With DFT (PBEsol), we obtain for a neutral Ti antisite on the Al site (Ti(Al)) in Ti3Cu2Al in P4/mmm (vs. pure elements, 24 atoms/cell) a formation energy of 0.9 eV.

With N12, we obtain for Zn3Se2Te in I-4m2 a hole mass (harmonic mean over directions) of 0.215 m_e.

Calculations on a (010) film of Y6N5F (about 10 Å thick ({110} on the underlying cubic axes), with In for the outermost Y) with mBEEF yield a work function of 4.5 eV.

Calculations on the (100) surface of CdZn2SeTe2 in I-4m2 (8.6 Å film) with DFT (PBEsol) yield a calculated smallest direct gap of 1.328 eV.

With DFT (r2SCAN), we obtain for CoPt2Pd in P4/mmm a lattice constant a of 2.714 Å, a lattice constant c of 7.718 Å, a density of 16.22 g/cm³, a mean distance to the nearest neighbour of 2.646 Å and a shortest distance between two atoms of 2.623 Å.

With r2SCAN+rVV10, we obtain for VRe2O8 in P-3m1 a formation energy of -1.9 eV/atom.

Calculations on Cd at the Al position (Cd(Al)) in BiAlB2O6 in C2 (on 1 of 4 sublattice sites) with PBE0 yield a calculated widest gap near the Fermi level of 4.514 eV, a calculated gap between filled and empty levels of 1.385 eV, a net spin moment of the cell of 1 μB and a largest spin moment on one atom of 0.238 μB.

With optB88-vdW, we obtain for a (001)-oriented film of CaSn2Te3 (thickness ≈ 13 Å, indexed as {110} in the underlying cubic cell, Se substituted for the outermost Te) an ionization energy of 5.3 eV.

With PET-OMat-S (machine-learned potential), we obtain for a (100)-oriented surface of Ti3Au4Al in I4/mmm (11.0 Å thick) a surface energy of 1.3 J/m2.

Calculations on a neutral vacancy on the Rb sublattice (V(Rb)) in Rb2ScInBr6 in R-3 (vs. pure elements, 30 atoms/cell) with DFT (r2SCAN) yield a formation energy of 4.1 eV.

Calculations on Se substituting for I in a sheet of SrHI (1 in 8) with DFT (r2SCAN) (remark: doubtful) yield an ionization energy of 6.6 eV.

Calculations on Nb substituting for Hf in ScHfPt4Al2 in P-6m2 (1 in 4) with DFT (r2SCAN) yield a density of states within about 0.4 eV of the Fermi level of 0.466 states/eV per atom.